Compound; Theory; Remark; n-SBH [eV]; p-SBH [eV]
Fm-3m Al(111) on P21/c Mg3P2O8(011); r²SCAN+rVV10 with HSE06 band edges; this method failed a lab check: a barrier's change between two metals on one substrate; 2.06; 5.19
V/In2AsP(110) contact; r²SCAN with HSE06 band edges; "this method failed a lab check: a barrier's change between two contacts on one III–V crystal; this method failed a lab check: a barrier's change between two nitrides or other such compounds on Si or Ge"; -0.0310; 0.782